According to hybrid DFT (HSE06), the Mn_Ga–Cd_Ga complex in wurtzite GaN [P6_3mc, no. 186] (charge -1, spin 2, about Cs symmetry, nucleus: Ga with 4 N at 1.90 to 1.96 Å, 3.2 Å from the atom with the most spin, mean of 2 alike) (remark: the isotropic part lacks core polarization) has a ⁶⁹Ga isotropic hyperfine coupling of 24.0 MHz and a b(⁶⁹Ga) (axial hf term, A∥ = a + 2b) of 1.54 MHz.